First-principles data

Crystal & System & Method & Remark & out-of-plane IR intensity per cell [km/mol] \\
\hline
(0001)-oriented β-Si$_3$N$_4$ with 6.0 NH$_2$ and 6.0 NH surface species per nm² & band of the skeletal bend at C bonded to O and Ru (mixed with the antisymmetric Ru-C stretch of C bonded to O and Ru; skeletal bend at Ru bonded to six C and N; the lower in wavenumber of 2 such; one mode per cell) at the reacting site after the step Ru(chd)(CO)3 → Ru(chd)(CO)2* + CO (chd = 1,3-cyclohexadiene), A$_{cell}$ = 1.5 nm² & rev-vdW-DF2 & not checked against measurements; the product may have lower forms & 0.0 \\